{"formula": "Ti2CoRhBi2", "sg": "Pm", "xc": "r²SCAN", "average Bader volume of Ti [Å³]": 11.6, "average Bader volume of Co [Å³]": 16.5, "average Bader volume of Rh [Å³]": 21.9, "average Bader volume of Bi [Å³]": 26.3}
{"formula": "Rh₆CrV₃", "sg": "P2₁/m, no. 11", "xc": "r²SCAN", "average Bader volume of V [Å³]": 9.6, "average Bader volume of Cr [Å³]": 10.3, "average Bader volume of Rh [Å³]": 16.0}
{"formula": "CaAu10Bi", "sg": "Pmmm", "xc": "r²SCAN", "average Bader volume of Ca [Å³]": 14.8, "average Bader volume of Au [Å³]": 20.7, "average Bader volume of Bi [Å³]": 27.2}
{"formula": "PuNp₂Rb₂Se₆", "sg": "C2/m, no. 12", "xc": "r2SCAN+rVV10", "average Bader volume of Rb [Å³]": 29.6, "average Bader volume of Np [Å³]": 21.7, "average Bader volume of Pu [Å³]": 21.0, "average Bader volume of Se [Å³]": 38.6}
{"formula": "CuCo₂Sc₆", "sg": "Immm, no. 71", "xc": "r²SCAN", "average Bader volume of Sc [Å³]": 14.6, "average Bader volume of Co [Å³]": 26.2, "average Bader volume of Cu [Å³]": 31.6}
{"formula": "SrLiP", "sg": "P6₃/mmc, no. 194", "xc": "r²SCAN", "average Bader volume of Li [Å³]": 3.8, "average Bader volume of Sr [Å³]": 20.0, "average Bader volume of P [Å³]": 42.8}
{"formula": "InMnF₃", "sg": "P1̄, no. 2", "xc": "r2SCAN+U+rVV10", "average Bader volume of Mn [Å³]": 10.5, "average Bader volume of In [Å³]": 26.1, "average Bader volume of F [Å³]": 14.5}
{"formula": "AgRaO₂", "sg": "P4/mmm, no. 123", "xc": "r²SCAN", "average Bader volume of Ag [Å³]": 18.4, "average Bader volume of Ra [Å³]": 26.0, "average Bader volume of O [Å³]": 13.5}
{"formula": "Cu2Au5Zn2", "sg": "C2/m", "xc": "r²SCAN", "average Bader volume of Cu [Å³]": 11.2, "average Bader volume of Au [Å³]": 19.8, "average Bader volume of Zn [Å³]": 10.8}
{"formula": "Mn₂Nb", "sg": "Fd3̄m, no. 227", "xc": "r²SCAN", "average Bader volume of Nb [Å³]": 16.4, "average Bader volume of Mn [Å³]": 13.8}
{"formula": "Ca2MnRh4Ge3", "sg": "P-4m2", "xc": "r²SCAN", "average Bader volume of Ca [Å³]": 13.3, "average Bader volume of Mn [Å³]": 13.2, "average Bader volume of Rh [Å³]": 21.5, "average Bader volume of Ge [Å³]": 17.4}
{"formula": "ZnMgSc", "sg": "P6̄2m, no. 189", "xc": "r²SCAN", "average Bader volume of Sc [Å³]": 14.0, "average Bader volume of Mg [Å³]": 7.8, "average Bader volume of Zn [Å³]": 37.4}
{"formula": "InZnTiHf", "sg": "P4mm, no. 99", "xc": "r²SCAN", "average Bader volume of Hf [Å³]": 17.2, "average Bader volume of Ti [Å³]": 13.3, "average Bader volume of Zn [Å³]": 19.2, "average Bader volume of In [Å³]": 24.2}
{"formula": "ZnAc₂BaO₅", "sg": "I4/mcm, no. 140", "xc": "r²SCAN", "average Bader volume of Ba [Å³]": 24.1, "average Bader volume of Zn [Å³]": 10.8, "average Bader volume of Ac [Å³]": 20.3, "average Bader volume of O [Å³]": 14.6}
{"formula": "ReSc₂Si₂", "sg": "P4/mbm, no. 127", "xc": "r²SCAN", "average Bader volume of Sc [Å³]": 10.4, "average Bader volume of Re [Å³]": 24.2, "average Bader volume of Si [Å³]": 18.9}
{"formula": "PtFeMo₃N", "sg": "P2₁3, no. 198", "xc": "r²SCAN", "average Bader volume of Mo [Å³]": 13.2, "average Bader volume of Fe [Å³]": 10.9, "average Bader volume of Pt [Å³]": 18.9, "average Bader volume of N [Å³]": 8.7}